DFT results

In7Te10 (R32, No. 155), (11-20)-oriented surface by r2SCAN+rVV10 → E_surf 0.30 J m-2
CuGaMg2Se4 (I-4, No. 82) by r2SCAN → high-frequency dielectric constant ε_∞ (r2SCAN) 5.98
CaCdP4Si2 (I-4, No. 82), (121)-oriented surface by r2SCAN → E_surf 0.75 J m-2
Bi2LaMg2 (P-3m1, No. 164), (10-11)-oriented surface by PBEsol → workfunction 3.52 eV
OSc2Sn (Pnma, No. 62), (010)-oriented surface by r2SCAN → workfunction 2.99 eV
S4Sc3 (I-43d, No. 220) by r2SCAN → net magnetization 0.00 μB/atom
CaLa4Mo2O12 (C2/m, No. 12), temperature: 300 by r2SCAN+U → lattice thermal conductivity along the c axis at 300 K (BTE, r2SCAN+U) 4.43 W m⁻¹ K⁻¹, r2SCAN+U isotope effect P = κ_pure/κ_nat − 1 on the lattice thermal conductivity at 300 K 0.36 %
O5Sn2W (P2_1/c, No. 14) by TASK → calculated difference between the minimum direct gap and the fundamental gap with the TASK functional 0.02 eV
SSeSi (P2_1/c, No. 14) by DD-r2SCANH with spin-orbit coupling → calculated VBM–CBM gap 4.20 eV
double perovskite barium lutetium tantalate by r2SCAN0 → static relative permittivity 33.2
BiIn2Te3 (P-3m1), start: r²SCAN by G0W0@r2SCAN → hot-electron lifetime at 2 eV (G0W0) 9.1 fs, inelastic mean free path of electrons at 2 eV from one-shot GW 6.9 nm, quasihole lifetime at 2 eV from one-shot GW 10.0 fs, hole IMFP at 2 eV (G0W0) 6.4 nm, inelastic mean free path of electrons at 5 eV from one-shot GW 2.16 nm
C2Nb4Si (Cmcm, No. 63) by r2SCAN → net magnetization 0.00 μB/atom
Mn7Zr6 (C2/m, No. 12) by r2SCAN+rVV10 → crystallographic density D_x 6.76 g/cm³, decomposition energy (negative if stable) 37 meV atom⁻¹, E_coh per atom 4.73 eV/atom, electronic density of states at the Fermi level N(E_F) 0.84 per eV per atom
B6NbV2 (P6/mmm, No. 191) by r2SCAN → compression modulus 295 GPa
Ba2CeO6Pt (Fm-3m, No. 225) by HSE06 → calculated VBM–CBM gap 3.16 eV
Te5Ti (Cmcm, No. 63), (041)-oriented surface by r2SCAN+rVV10 → workfunction 4.66 eV